Q: What does r2SCAN meta-GGA give for PrSmTe₃ (Pnma, orthorhombic)?
A: The mass per unit volume is 6.83 g/cm³ and the signed distance to the hull of all other phases (positive above) is -9 meV per atom.

Task: estimate the r²SCAN+rVV10 result for BaO₅Sr₄ (R-3m, rhombohedral).
Answer: mass per unit volume 5.32 g/cm³, signed distance to the hull of all other phases (positive above) 14 meV per atom and atomization energy per atom 5.41 eV/atom

Task: estimate the r2SCAN meta-GGA result for InRbTe₂ (I4/mcm, tetragonal).
Answer: mass per unit volume 5.06 g/cm³, signed distance to the hull of all other phases (positive above) -65 meV per atom and atomization energy per atom 2.83 eV/atom

Task: estimate the r²SCAN+rVV10 result for As₂Se₃ (C2/m, monoclinic).
Answer: mass per unit volume 5.31 g/cm³, signed distance to the hull of all other phases (positive above) 14 meV per atom and atomization energy per atom 2.97 eV/atom
Measurements on As2Se3 (amorphous) find a density of 4.55 g/cm³. Measurements on As2Se3 (phase not stated) find a cohesive energy of 2.93 eV per atom (heats of formation).

Task: estimate the r2SCAN meta-GGA result for Ga₃InMg₆ (P2₁/m, monoclinic).
Answer: mass per unit volume 3.89 g/cm³, signed distance to the hull of all other phases (positive above) 47 meV per atom, atomization energy per atom 2.23 eV/atom and electronic density of states at the Fermi level N(E_F) 0.36 per eV per atom

Task: estimate the r²SCAN+rVV10 result for half-Heusler FeNbSb.
Answer: mass per unit volume 8.71 g/cm³, signed distance to the hull of all other phases (positive above) -23 meV per atom and atomization energy per atom 5.10 eV/atom

Task: estimate the r2SCAN meta-GGA result for Ag₂CdSSnTe₃ (P1, triclinic).
Answer: mass per unit volume 5.70 g/cm³, signed distance to the hull of all other phases (positive above) 19 meV per atom and atomization energy per atom 2.78 eV/atom

Q: What does r2SCAN meta-GGA give for As₄O₁₂Sn (Pbcn, orthorhombic)?
A: The mass per unit volume is 3.68 g/cm³, the signed distance to the hull of all other phases (positive above) is 86 meV per atom and the atomization energy per atom is 4.14 eV/atom.

Task: estimate the r²SCAN+rVV10 result for BiNbO₆Ti (P1, triclinic).
Answer: mass per unit volume 6.19 g/cm³, signed distance to the hull of all other phases (positive above) 16 meV per atom and atomization energy per atom 6.16 eV/atom

Q: What does r2SCAN meta-GGA give for CaLaZn₁₀ (Pmmm, orthorhombic)?
A: The mass per unit volume is 6.60 g/cm³, the signed distance to the hull of all other phases (positive above) is 1 meV per atom, the atomization energy per atom is 2.04 eV/atom and the electronic density of states at the Fermi level N(E_F) is 0.33 per eV per atom.

Task: estimate the r²SCAN+rVV10 result for P₂Sr₃ (I-42d, tetragonal).
Answer: mass per unit volume 3.59 g/cm³, signed distance to the hull of all other phases (positive above) -24 meV per atom and atomization energy per atom 3.86 eV/atom
In experiments on P2Sr3 (phase not stated), the density is 2.68 g/cm³.

Q: What does r2SCAN meta-GGA give for Br₃Cs (Pnma, orthorhombic)?
A: The mass per unit volume is 3.83 g/cm³, the signed distance to the hull of all other phases (positive above) is -21 meV per atom and the atomization energy per atom is 2.27 eV/atom.

Q: What does r2SCAN meta-GGA give for Lu₅Pb₃ (P6₃/mcm, hexagonal)?
A: The mass per unit volume is 11.42 g/cm³, the signed distance to the hull of all other phases (positive above) is -71 meV per atom, the atomization energy per atom is 4.33 eV/atom and the electronic density of states at the Fermi level N(E_F) is 0.50 per eV per atom.

Q: What does r2SCAN meta-GGA give for gurimite (Ba₃O₈V₂)?
A: The mass per unit volume is 5.16 g/cm³, the signed distance to the hull of all other phases (positive above) is -141 meV per atom and the atomization energy per atom is 6.08 eV/atom.
Measurements on it find a density of 5.14 g/cm³.

Task: estimate the r2SCAN meta-GGA result for Cu2HgSnTe4 (I-42m).
Answer: mass per unit volume 6.57 g/cm³, signed distance to the hull of all other phases (positive above) 1 meV per atom, atomization energy per atom 2.76 eV/atom and electronic density of states at the Fermi level N(E_F) 0.03 per eV per atom
Measurements on it find a density of 6.66 g/cm³ (tetragonal, directly measured, not X-ray).

Task: estimate the r²SCAN+rVV10 result for BiIn₄P₃ (Amm2, orthorhombic).
Answer: mass per unit volume 5.59 g/cm³, signed distance to the hull of all other phases (positive above) 76 meV per atom, atomization energy per atom 3.17 eV/atom and electronic density of states at the Fermi level N(E_F) 0.02 per eV per atom

Task: estimate the r2SCAN meta-GGA result for SrAuO2 (C2/m).
Answer: mass per unit volume 8.31 g/cm³, signed distance to the hull of all other phases (positive above) 47 meV per atom and atomization energy per atom 4.39 eV/atom

Q: What does r²SCAN+U give for B-site ordered inverse spinel Fe₂NiO₄ (P4₁22, tetragonal)?
A: The mass per unit volume is 5.34 g/cm³ and the signed distance to the hull of all other phases (positive above) is -32 meV per atom.
In the lab, Fe2NiO4 (spinel, Fd-3m) shows a density of 5.37 g/cm³ (X-ray density).

Q: What does r2SCAN meta-GGA give for Nb3Al (P63/mmc)?
A: The mass per unit volume is 7.21 g/cm³, the signed distance to the hull of all other phases (positive above) is 170 meV per atom, the atomization energy per atom is 5.81 eV/atom and the electronic density of states at the Fermi level N(E_F) is 1.29 per eV per atom.
As measured, Nb3Al (A15, Pm-3n) has a density of 7.3 g/cm³.

Task: estimate the r2SCAN meta-GGA result for Cu₂MgSm₂ (P4/mbm, tetragonal).
Answer: mass per unit volume 6.70 g/cm³, signed distance to the hull of all other phases (positive above) -16 meV per atom and electronic density of states at the Fermi level N(E_F) 0.88 per eV per atom

Q: What does r2SCAN meta-GGA give for ZrTiN2 (R-3m)?
A: The mass per unit volume is 6.43 g/cm³, the signed distance to the hull of all other phases (positive above) is 60 meV per atom, the atomization energy per atom is 6.88 eV/atom and the electronic density of states at the Fermi level N(E_F) is 0.39 per eV per atom.

Q: What does r²SCAN+rVV10 give for RhAuBi4 (C2/m)?
A: The mass per unit volume is 12.16 g/cm³, the signed distance to the hull of all other phases (positive above) is 15 meV per atom, the atomization energy per atom is 3.41 eV/atom and the electronic density of states at the Fermi level N(E_F) is 0.43 per eV per atom.

Task: estimate the r²SCAN+rVV10 result for BeCu₂SiTe₄ (I-42m, tetragonal).
Answer: mass per unit volume 5.64 g/cm³, signed distance to the hull of all other phases (positive above) 33 meV per atom and atomization energy per atom 3.52 eV/atom

Task: estimate the r2SCAN meta-GGA result for Pd₂Sc (Fddd, orthorhombic).
Answer: mass per unit volume 8.61 g/cm³, signed distance to the hull of all other phases (positive above) 53 meV per atom, atomization energy per atom 4.93 eV/atom and electronic density of states at the Fermi level N(E_F) 0.43 per eV per atom